Calculated properties

[optB88-vdW//rev-vdW-DF2] the reaction Hf(HN(CH3)2)(N(CH3)2)2(NH2)* → Hf(N(CH3)2)2(NH2)* + HN(CH3)2* on Hf/N-terminated HfN(100) (remark: the same calculation in rev-vdW-DF2 missed its lab check; the barrier may be far too high, as the top wasn't joined to the reactant; no saddle, as the path falls straight to the products): energy of the proposed path's top above the adsorbed reactant = 0.76 eV
[r2SCAN] non-crystalline In-Zn oxide of metal composition In:Zn = 5:1, In atom (bonded to 5 O and 1 H; to 6 O without the defect; 2.13 Å from the defect) at an O vacancy with one H 3.4 Å away (charge -1; as H on metal; the missing O was bonded to 3 In and 1 Zn; the metals nearest to the vacant site are In at 1.7 Å, In at 2.0 Å, In at 2.4 Å, In at 2.5 Å and Zn at 3.7 Å) (remark: not checked against measurements; a learned potential made the glass; the structure isn't a minimum in HSE06; it may ionize in a larger cell; metals trap two of the electrons, and in HSE06 such forms are almost never as stable as charge +1; without the cell's charged background, about 0.2 eV higher per unit of positive charge; with the core hole its sign may differ): initial-state In 1s binding-energy shift (relative to its element's mean in the defect-free film) = 0.47 eV, initial-state In 1s binding-energy shift (relative to the same atom without the defect) = 0.41 eV
[PBEsol ΔSCF on r2SCAN geometries] zinc-blende ZnSe (space group F-43m), vacancy of Se next to a vacancy of Zn, charge -2, atom: Se with 3 Zn at 2.38 to 2.39 Å, 2.3 Å from the defect (remark: such values missed their lab check, which had only other elements): core-level Se 3d binding-energy shift (relative to the perfect crystal) = -1.25 eV
[LAK on r2SCAN geometries] cubic SrTiO₃ (Pm-3m) doped with Sb on 12.5% of the Ti sites (2.1×10²¹ cm⁻³), periodic array of neutral dopants, at the undoped r2SCAN lattice, no spin-orbit coupling (remark: not checked against measurements; forms that distort the whole host were lower): dopant scattering potential for electrons (rms matrix element times cell volume, between states 0.80 Å⁻¹ apart and 0.09 eV from the band edge) = 68 eV Å³
[HSE06 ΔSCF on r2SCAN+rVV10 geometries] hydroxylated (1̄11) surface of monoclinic HfO₂ with 2.3 terminal and 2.3 bridging OH groups per nm², C atom (bonded to 3 H and Si; C-Si 1.87 Å) of intact adsorbed SiMe2Cl2, coverage 0.76 per nm² (remark: its lab check passed, but had no case like this; partly dissociated, with a bond stretched by over 18%; at best metastable, as a reacted form is lower): core-level C 1s binding energy (from the vacuum level of the adsorbate-free surface, calibrated to one measured line) = 289.36 eV
[BEEF-vdW on rev-vdW-DF2 geometries] pristine (111) facet of Ni, ordered monolayer of the thiol C11H22S (R-SH → RS* + ½ H2, R = undec-10-enyl), 3.85 molecules per nm², 1 per cell (remark: not checked against measurements; uncertain by about 0.2 μB): change in the ferromagnetic slab's spin moment on coating = -0.2 μB per molecule
[r2SCAN ΔSCF on r2SCAN+rVV10 geometries] pristine copper (111) substrate, Cl atom (bonded to P; one of 3 alike) of intact adsorbed POCl3, coverage 1.14 per nm² (remark: its lab check passed, but had no case like this; at best metastable, as a reacted form is lower): core-level Cl 2p3/2 binding energy (from the Fermi level, calibrated to one measured line) = 200.49 eV
[rev-vdW-DF2] the reaction Al(iPr-amd)Cl* → Al(iPr-amd)* + Cl* on Al-terminated Ni2Al3(10-11), iPr-amd: N,N'-diisopropylacetamidinate: Al-Cl distance in the transition state (breaking bond) = 3.07 Å, magnitude of the transition state's imaginary frequency (rigid slab) = 62 cm-1, net Bader charge on the adsorbate in the transition state = -1.30 e, zero-point correction to the forward barrier = 0.01 eV
[r2SCAN with HSE06 band edges] cubic SrTiO3 (space group Pm-3m), Ba on Ti's site, in the growth that favours it most, with chemical potentials relative to the elements of -4.87 eV for Ba and -8.87 eV for Ti (remark: not converged with the cell's size; not checked against measurements): formation energy with Fermi level at valence band top (charge 0) = 5.65 eV, formation energy with Fermi level at valence band top (charge -1) = 7.35 eV, formation energy with Fermi level at valence band top (charge -2) = 8.60 eV, formation energy with Fermi level in mid gap = 5.27 eV
[rev-vdW-DF2] SiF3I adsorbed on Si-terminated ZrSi2(021) (axes c < a < b) (remark: this method missed its lab check): adsorption energy (negative if bound) = -0.41 eV, formation energy (against HF(g), SiH4(g), HI(g) and H2(g)) = -4.83 eV
[rev-vdW-DF2 with HSE06 band edges] triclinic Ge₄Se₃S (space group P1̄), vanadium on the germanium site, an ordered alloy, on the 2i site with 1 S + 2 Se neighbours at a mean 2.53 Å, with the pure elements as reservoirs (remark: not checked against measurements): formation energy with Fermi level in mid gap = 0.26 eV, most stable charge with Fermi level in mid gap = 0.00 e
[LAK on r2SCAN geometries] amorphous-phase Ga₂O₃, O atom (neighbours Ga at 1.87 Å (which has 4 O), Ga at 1.88 Å (4 O), Ga at 1.92 Å (4 O); 2.56 Å from the defect) at an O vacancy holding one H (charge +1; as H on metal; the missing O was bonded to 3 Ga; nearest metals Ga at 1.9 Å, Ga at 2.2 Å, Ga at 2.6 Å, Ga at 2.7 Å and Ga at 2.9 Å) (remark: such values missed their lab check; a learned potential made the glass): quadrupole coupling C_Q of ¹⁷O = 5.86 MHz, field-gradient asymmetry η = 0.17